At the PBEsol level, Ti2AgCu in P4mm shows a cell volume per atom of 15 Å3/atom.